Si vacancy with added H near the interface of HfO2/SiO2 on Si(001), 3.0 Å deep in Si, interface 1, top SiO2/Si(001) interface by HSE06 (remark: one site in one model) => net spin moment (charge state -2) 1 μB, length of the H atom's shortest bond, to Si (charge state -2) 1.502 Å, intrinsic atomic orbital (IAO) charge of the H atom (charge state -2) -0.05 e, largest Hirshfeld spin of one atom, on Si (charge state -2) 0.28 μB